Computed values

- CdSiN₂ [I4̄2d]: PBEsol+D3(BJ) heat of formation -0.8 eV/atom
- Ba3CaN2O [P4/mmm]: PBEsol heat of formation -1.0 eV/atom
- Ti₃SO₅ [P31m]: rVV10 heat of formation -2.8 eV/atom
- LuCu₂ [Fd3̄m]: r2SCAN heat of formation -0.2 eV/atom
- K₂Na₂TiTe₄ [C222]: AM05 (remark: doubtful: it includes the strain energy of another functional's geometry) heat of formation -0.8 eV/atom
- Al3BP4 [P-4m2]: TM heat of formation -0.3 eV/atom
- CsClF₂ [C2/m]: r2SCAN heat of formation -1.8 eV/atom
- Ag₂CuIn [Imm2]: LDA (remark: doubtful: it includes the strain energy of another functional's geometry) heat of formation 0.0 eV/atom
- Co4Ni4AsP3 [I4mm]: MACE-MPA-0 (machine-learned potential) heat of formation -0.4 eV/atom
- Ag₂ScSn [P4/mmm]: HSE06 (remark: doubtful: it includes the strain energy of another functional's geometry) heat of formation -0.3 eV/atom
- Cs2GeCl2I2 [I4/mmm]: TPSS (remark: doubtful: it includes the strain energy of another functional's geometry) heat of formation -1.4 eV/atom
- MgZr [P4/nmm]: vdW-DF-cx (remark: doubtful: it includes the strain energy of another functional's geometry) heat of formation 0.0 eV/atom
- CaMgPd2Ga2 [P-3m1]: MS2 heat of formation -0.7 eV/atom
- Bi2TeS [R3m]: PET-OMat-S (machine-learned potential) heat of formation 0.0 eV/atom
- MgZnSi₂Sb₄ [I4̄]: PET-OMAD-S (machine-learned potential) heat of formation 0.0 eV/atom
- AlGaNAs [Pmc2₁]: HSE06 heat of formation -0.5 eV/atom
- TlCdBiCl₆ [P312]: PBEsol heat of formation -1.1 eV/atom
- Bi2O2Te [I4/mmm]: LDA heat of formation -1.1 eV/atom
- Ba2Ag5SbSe5S [Cm]: PBEsol heat of formation -0.7 eV/atom
- TaMoN₂ [P321]: PBEsol heat of formation -0.9 eV/atom
- CaSiPAs [I2₁2₁2₁]: PBEsol heat of formation -0.6 eV/atom
- InGa₂Zn [Pmmm]: optB88-vdW (remark: doubtful: it includes the strain energy of another functional's geometry) heat of formation 0.1 eV/atom
- La4BiSbO4 [Cmmm]: r2SCAN+D3(BJ) heat of formation -3.0 eV/atom
- WTlOI₃Br [Cm]: r2SCAN+rVV10 heat of formation -1.0 eV/atom